crystal	space group	system	theory	remark	result
Si0.5Ge0.5(100)-(2×1), with one H on each dimer atom	-	reaction Si-H* + MoO2Cl2 → Si-MoO2Cl* + HCl (ligand exchange on a hydrogen-ended surface), 1.22 nm² cell	HSE06-D3(BJ)//r²SCAN+rVV10 with a CCSD(T) cluster correction	not checked against measurements; one random arrangement of the alloy	activation barrier (from the adsorbed state) 1.38 eV; reverse barrier (from the adsorbed products) 0.70 eV; overall barrier (largest rise from any state to a later one, desorption included) 1.38 eV
Ag on W's site in amorphous W2N	-	mean over sites	r2SCAN	not checked against measurements; a learned potential made the glass; some hops end in hardly any well; only 2 sites gave a value; sites were chosen for an easy hop of the host's atom	barrier to hop into a neighbouring W vacancy 0.53 eV; activation energy of the vacancy hop relative to W's own (barrier difference less binding) -0.91 eV
indium gallium zinc oxide	R3m	titanium at the gallium position (Ti<sub>Ga</sub>), ordered structure, charge state +1, phonon-carrier scattering neglected, directionally averaged	r²SCAN + T-matrix and Boltzmann transport	this method missed its lab check on dopants that give free carriers; the defect's scattering is probably a little low; the real, disordered material conducts heat much less well	lattice thermal conductivity at 300 K (1e17 defects/cm³) 24.8 W/(m K); lattice thermal conductivity at 300 K (1e18 defects/cm³) 24.8 W/(m K); lattice thermal conductivity at 300 K (1e19 defects/cm³) 24.7 W/(m K); lattice thermal conductivity at 300 K (1e20 defects/cm³) 24.1 W/(m K); lattice thermal conductivity at 300 K (1e21 defects/cm³) 20.1 W/(m K)
bare NiSi(010), in the setting Pnma, whose b is the shortest axis	-	surface Ni atom (bonded to 4 Si, and to C of the adsorbate; level with the adsorbate-free surface's top heavy atom) beside reacted CF3COOH (split into OH (on Si) and C2F3O (on Ni and Si)), coverage 0.89 per nm²	r²SCAN on r²SCAN+rVV10 geometries	the thin slab distorts; the surface is metastable, as it has a lower form; other products may be lower	Bader charge of Ni (ground state) -0.39 e; Bader charge of Ni (with the core hole, counting its charge) -0.04 e